When a Si atom (in Cl3Si; bonded to 3 Cl, and to Cu of the surface) of reacted SiCl4 (split into Cl3Si (on Cu) and Cl (on Cu)) on clean Cu(111) surface (adsorbed at an areal density of 1.14/nm²) is calculated with RPBE ΔSCF on r²SCAN+rVV10 geometries (remark: its lab check passed, but had no case like this; other products may be lower), the EB(Si 2p3/2) (EF = 0, calibrated to one experimental line) is 101.39 eV.
We ran CCSD(T)//ωB97X-D3(BJ) on the gas-phase dissociative electron attachment e⁻ + GaMeCl2 → GaCl2⁻ + CH3 (remark: not checked against measurements) and found that its reaction threshold energy from thermochemistry at 0 K is 0.16 eV.
When adsorbed PO on the Si-terminated (011) facet of IrSi (axes chosen so that b < a < c) is calculated with r²SCAN+rVV10//rev-vdW-DF2 (remark: the same calculation in rev-vdW-DF2 missed its lab check), the formation energy relative to H2O(g), PH3(g) and H2(g) is -1.95 eV.
We ran r²SCAN-D4//ωB97X-D3(BJ) on the ion-pair process e⁻ + IrBr(CO)2 → [IrBr(CO)]⁻ + [CO]⁺ + e⁻ (gas phase) (remark: not checked against measurements) and found that its reaction threshold energy from thermochemistry at 0 K is 13.46 eV.
We ran r²SCAN + T-matrix and Boltzmann transport on a vanadium-on-Si substitution in β-Si3N4 (1 × 10^20 defects per cm^3, each with charge -1 and 2 unpaired electrons, no phonon scattering by free carriers) (remark: this method missed its lab check on dopants that give free carriers; the defect's scattering is probably a little low; leaves out scattering by the defect's spin or reorientation; this method makes the pure crystal's conductivity far too high) and found that its κ_lat perpendicular to c at room temperature is 66.4 W m⁻¹ K⁻¹ and its c-axis lattice thermal conductivity κL at room temperature is 120 W m⁻¹ K⁻¹.
When HfNCl_ad → HfN_ad + Cl_ad on the (100) facet of HfN terminated by both Hf and N is calculated with harmonic transition-state theory on r²SCAN+rVV10//rev-vdW-DF2 (remark: the same calculation in rev-vdW-DF2 missed its lab check on barriers; the program warned about an electronic state), the log10 kf(200 °C) in s⁻¹ is 4.7, the log10 kf(300 °C) in s⁻¹ is 6.0, the log10 kf(400 °C) in s⁻¹ is 7.0 and the base-10 logarithm of the per-site reverse rate constant in s⁻¹ at 300 °C and unit coverages is 9.4.
We ran r²SCAN+rVV10 on O-deficient, Mn-doped monoclinic HfO2 (P21/c), 3.12% of cation sites holding Mn and 1.56% of O sites empty for charge neutrality (unstressed, disorder represented by a single Hf31MnO63 quasirandom cell) and found that its effective coordination number of manganese is 5.7, its mean bond length of manganese atoms is 2.163 angstrom, its effective coordination number of hafnium is 6.7, its mean bond length of hafnium atoms is 2.123 angstrom, its effective coordination number of oxygen is 3.4 and its mean bond length of oxygen atoms is 2.125 angstrom.
We ran DFT-HSE06 on the Cl adatom on freestanding 1L b-Sb (buckled antimonene) and found that its q at EF = E_VBM + Eg/2 is -1 e, its largest stable q (signed) is 1 e and its most negative stable charge state is -1 e.
We ran rev-vdW-DF2 on an ordered monolayer of the silanetriol C11H24O3Si (O-H* + R-Si(OH)3 → O-Si(OH)2R* + H2O, R = undec-10-enyl) on α-quartz SiO2(0001) with a surface concentration of geminal silanols of 9.7 × 10¹⁴ cm⁻² (molecular coverage 4.87 nm⁻², 1 per periodic cell) (remark: the silanes aren't cross-linked; includes a rearrangement of the surface) and found that its number of gauche torsions along the tails, Ng is 0 per cell, its avg. no. of bonds to substrate is 1 per molecule and its distance from the adsorbed molecule's Si to the surface O it is bonded to is 1.64 angstrom.
We ran PBE0-D3(BJ)/SMD//B3LYP-D4 on the cleavage of the Si–Ge bond by H3PO4 in water for the Si(GeH3)(OH)2-GeH3 cluster model of SiGe (3 additional explicit water molecules, 1 M etchant, associative mechanism) (remark: this method missed its lab check; in ωB97M-V/SMD it lies below a neighboring minimum, so is no barrier from that side) and found that its free energy of the H-transfer transition state TS3 relative to the isolated reactants at 25 °C is 48.3 kJ mol⁻¹.
We ran HSE06 (partly with r²SCAN force constants) + T-matrix and Boltzmann transport on the point defect Cr_Ga in β-Ga2O3 (Ga_oct site, q = 0, total spin moment 3 μB per defect, 1×10²⁰ defects cm⁻³) (remark: the same calculation in r2SCAN missed its lab check; leaves out scattering by the defect's spin or reorientation) and found that its average mass-only phonon-defect scattering rate at 1.5 THz is 0.027 ns⁻¹, its average mass-only phonon-defect scattering rate at 2 THz is 0.098 ns⁻¹, its average mass-only phonon-defect scattering rate at 3 THz is 0.50 ns⁻¹, its average mass-only phonon-defect scattering rate at 4 THz is 4.1 ns⁻¹ and its average mass-only phonon-defect scattering rate at 6 THz is 8.4 ns⁻¹.
We ran DFT-r2SCAN on an H atom (of a hydroxyl; nearest O at 0.981 and 2.02 Å; its O has Ga at 1.90 Å (which has 5 O), Zn at 1.96 Å (4 O)) at interstitial H (charge -1; as a hydroxyl; nearest metals Zn at 2.4 Å, Ga at 2.5 Å, Zn at 3.0 Å, In at 3.2 Å and Ga at 3.3 Å) in amorphous InGaZnO_x (In/Ga/Zn molar ratio 4/2/3) (remark: such values missed their lab check, which had only other elements; a learned potential made the glass; it may ionize in a larger cell; metals trap two of the electrons, and in HSE06 such forms are almost never as stable as charge +1; includes a lasting rearrangement of the glass) and found that its quadrupolar coupling C_Q(²H) is 0.249 MHz and its quadrupolar asymmetry is 0.08.
We ran ωB97X-D3(BJ) on gaseous NbMe⁺ (quartet, cation of: methylniobium) and found that its q_Hirshfeld(Nb) is 1.00 e, its methyl ligand Hirshfeld charge q(Me) is 0.00 e, its unpaired spin population on niobium from Hirshfeld analysis is 2.93 and its spin population on the CH₃ ligand from Hirshfeld analysis is 0.07.
When a free-standing (111) film of 5 cation layers cut from monoclinic (P21/c) Hf0.5Zr0.5O2 (Hf and Zr in alternate planes, with 1 × (O replaced by 2 Cl) on each face per 49 Å² cell) is calculated with r²SCAN+rVV10 (remark: not checked against measurements), the effective coordination number (ECoN) of cation layer 1, counted from the surface (average of the two surfaces) is 5.95, the effective coordination number (ECoN) of cation layer 2, counted from the surface (average of the two surfaces) is 6.7 and the effective coordination number (ECoN) of cation layer 3, counted from the surface (average of the two surfaces) is 6.7.
We ran RPBE on NH3 on the bare CoSi2(111) surface, terminated by a complete Si-Co-Si trilayer (0.91 intact molecules per nm²) (remark: not checked against measurements) and found that its adsorption energy, defined as E(adsorbate/surface) − E(surface) − E(free adsorbate) is -0.60 eV.
We ran CCSD(T)//ωB97X-D3(BJ) on gaseous BMe2(OAc) (name: (acetato)dimethylborane) (remark: not checked against measurements) and found that its first vertical ionization energy is 10.83 eV and its IP_ad is 9.60 eV.